First-principles data

HSE06 with spin-orbit coupling gives orthorhombic Bi2GeO5 in Cmc21 a direct–fundamental bandgap difference ΔEg in HSE06 with SOC of 0.23 eV. HSE06 with spin-orbit coupling gives Ag2HgSnSe2S2 in C2 a direct–fundamental bandgap difference ΔEg in HSE06 with SOC of 0.00 eV. HSE06 with spin-orbit coupling predicts that Ag2HgSnTe3S in Cm has a direct–fundamental bandgap difference ΔEg in HSE06 with SOC of 0.02 eV.